Computed values

We ran r²SCAN on a Zn atom (bonded to 3 O; to 4 O without the defect; 2.57 Å from the defect) at an O vacancy holding one H (charge -1; as H on metal; the missing O was bonded to 1 Ga and 2 Zn; nearest metals Ga at 1.8 Å, Zn at 2.1 Å, Zn at 2.6 Å, In at 2.9 Å and Ga at 3.1 Å) in low-density amorphous structure of InGaZnO₄ at 5.53 grams per cubic centimetre (remark: such values missed their lab check; a learned potential made the glass; the structure isn't a minimum in HSE06; it may ionize in a larger cell; metals trap two of the electrons, and in HSE06 such forms are almost never as stable as charge +1; includes a lasting rearrangement of the glass) and found that its QCC C_Q for Zn-67 is 49.4 MHz and its EFG asymmetry parameter η is 0.62.